DFT results

| compound | symmetry | case | method | remark | result | expt. |
|---|---|---|---|---|---|---|
| ZnCdS2 | No. 8 | (010) slab, 3.9 Å thick | r2SCAN | - | surface energy 0.40 J/m² | - |
| titanium trialuminide | No. 139 | Bi_{Ti} defect (site 2 of 2), 12.5% Bi-doped | MS1 | - | density of states within about 0.4 eV of the Fermi level 0.371 states/eV per atom | - |
| W3V4Ti2 | No. 164 | (0001) slab, 8.0 Å thick | HSEsol | doubtful: it includes the strain energy of another functional's geometry | surface energy 3.19 J/m² | - |
| chalcopyrite CdGeAs2 | I-42d | - | LMBJ | - | hole mass (harmonic mean over directions) 0.106 m_e | hole mass = 0.3 m_e (chalcopyrite, 300 K) |
| GaCuGe | No. 216 | - | PBEsol+D3 | - | density of states within about 0.2 eV of the Fermi level 0.331 states/eV per atom; mean Fermi velocity 10.98 10⁵ m/s | - |
| PtNi3La2Si2Ge2 | No. 24 | - | r2SCAN | - | formation energy -0.83 eV per atom | - |
| HgCdTe2 | No. 62 | (001) slab, 6.0 Å thick | WC | - | calculated smallest direct gap 0.538 eV | - |
| In3Al2P5 | Cm | - | r2SCAN | - | formation energy -0.52 eV per atom | - |
| Bi3Se4 | No. 166 | Br_{Se} defect (6-fold site), site fraction 1/16 | HSE06+D3(BJ) | - | density of states within about 0.4 eV of the Fermi level 0.342 states/eV per atom | - |
| WNbTa4P6 | No. 44 | neutral Vac_{P} defect (next to 2 Nb, 3 Ta and 1 W), 36-atom simulation cell | rev-vdW-DF2 | - | density of states within about 0.4 eV of the Fermi level 0.342 states/eV per atom | - |
| MoVTa4 | - | (110)-oriented film, about 9 Å thick, with chromium in place of the outermost vanadium | HSE06 | - | density of states within about 0.2 eV of the Fermi level 0.719 states/eV per atom | - |
| Zr3MgC2 | No. 194 | neutral Ar_{i} defect, 36-atom simulation cell | HSE06 | - | density of states within about 0.4 eV of the Fermi level 0.382 states/eV per atom | - |
| La2OS2 | No. 72 | neutral Vac_{O} defect, 30-atom simulation cell | r2SCAN | - | mean outward shift of the defect site's first shell of neighbours 0.113 Å; largest shift of a host atom 0.290 Å | - |
| Zr2Al4C5 | No. 12 | Cu_{Al} defect (site 2 of 2), site fraction 1/12 | r2SCAN | - | lattice constant a 5.802 Å; lattice constant b 3.350 Å; lattice constant c 13.74 Å; mean distance from the doped site to its 4 nearest neighbours 2.128 Å; change in volume per atom -0.043 % | - |
| W4Ir3RhNi16 | P-43m | - | MACE-MPA-0 (machine-learned potential) | - | transverse speed of sound in a polycrystal 3.217 km/s; elastic Debye temperature 467.4 K | - |
| Bi2Sb4Se4Te5 | No. 8 | two-dimensional structure, 2 layers thick | rVV10 | doubtful | electron affinity 4.84 eV | - |
| ZrFe4Au | F-43m | Al substituting for Fe, 1 in 16 | r2SCAN | - | lattice constant a 6.993 Å; mean distance from the doped site to its 6 nearest neighbours 2.504 Å; change in volume per atom 0.762 % | - |
| CePdAl3 | I4mm | (100) surface, 8.5 Å film | PBEsol | - | density of states within about 0.2 eV of the Fermi level 2.198 states/eV per atom | - |
| Ti2CuAl | Pmmm | neutral Ti-on-Cu antisite, 32-atom cell, from the pure elements | SevenNet-l3i5 (machine-learned potential) | - | formation energy 0.08 eV | - |
| SnNiLa3 | No. 194 | (10-10) slab, 6.4 Å thick | PBEsol | doubtful | density of states within about 0.2 eV of the Fermi level 1.040 states/eV per atom | - |
| Zn4Mg6Sr | No. 187 | neutral Vac_{Zn} defect (9-fold site), 33-atom simulation cell | PBEsol | - | density of states within about 0.4 eV of the Fermi level 0.399 states/eV per atom | - |
| MgBa2P2 | No. 36 | neutral Vac_{Ba} defect (9-fold site), 30-atom supercell, elemental reference states | MACE-MPA-0+D3(BJ) (machine-learned potential) | - | formation energy 3.73 eV | - |
| Bi2CaO6 | No. 162 | (11-20) slab, 11.1 Å thick | HISS | - | calculated smallest direct gap 3.100 eV | - |
| Ti2CSi | No. 194 | Sn_{Si} defect, site fraction 1/8 | HSE06 | - | density of states within about 0.4 eV of the Fermi level 0.304 states/eV per atom | - |